Calculated properties

We ran r2SCAN+rVV10 on a 3-layer stack of α-In2Se3-type In2S3 (fourfold side down) in AbBcA BaAcB AbBcA stacking (sites lettered from the bottom, anions in capitals) (remark: not checked against measurements; rough, as the gap is nearly or fully closed) and found that its share of the CBM partial charge density in layer 2 from the bottom is 0.00 % and its share of the CBM partial charge density in layer 3 from the bottom is 100 %.